- SnCl2 + H⁻ channel of DEA to gaseous SnHCl2: PBE0-D3(BJ)//ωB97X-D3(BJ) (remark: not checked against measurements) thermochemical threshold Eth(0 K) 0.44 eV